Computed values

Task: estimate the r2SCAN with HSE06 band edges result for a W_i center in calcium fluoride (space group No. 225) (chemical potentials referenced to the elemental phases) (remark: a lower state may be missing; an unsure finite-size correction; not checked against measurements).
Answer: defect formation enthalpy with the Fermi energy at midgap 6.14 eV and ground-state defect charge for E_F − E_V = E_g/2 2 e